First-principles data

1. ZrGe8Si3Se24(1 0 0) surface (C2): the study of adsorption in HSE06+D4 (starting from r2SCAN+rVV10's structures) CO adsorption energy (HSE06+D4) -0.21 eV
2. La3Ga2Se7(1 0 1) surface (P21), slab: large: the study of adsorption in HSE06+D4 (starting from r2SCAN+rVV10's structures) CO adsorption energy (HSE06+D4) -0.56 eV
3. CuInZr2S6(0 0 1) surface (P-1), slab: large: the study of adsorption in HSE06+D4 (starting from r2SCAN's structures) CO adsorption energy (HSE06+D4) -0.93 eV
4. RhSbSe(1 0 0) surface (P213), slab: large: the study of adsorption in HSE06+D4 (starting from r2SCAN+rVV10's structures) CO adsorption energy (HSE06+D4) -1.90 eV
5. rhenium triiodide(1 1 0) surface (P21/m), slab: large: the study of adsorption in HSE06+D4 (starting from r2SCAN+rVV10's structures) CO adsorption energy (HSE06+D4) -0.56 eV
6. Li8Th3ZrTe12(0 0 1) surface (P2): the study of adsorption in HSE06+D4 (starting from r2SCAN's structures) CO adsorption energy (HSE06+D4) -0.39 eV
7. Mg4HfTi3N8(2 1 1) surface (P2/m): the study of adsorption in HSE06+D4 (starting from r2SCAN+rVV10's structures) CO adsorption energy (HSE06+D4) -1.22 eV
8. stannite-type Cu2CoSiS4(0 0 1) surface, slab: large: the study of adsorption in HSE06+D4 (starting from r2SCAN+rVV10's structures) CO adsorption energy (HSE06+D4) -0.71 eV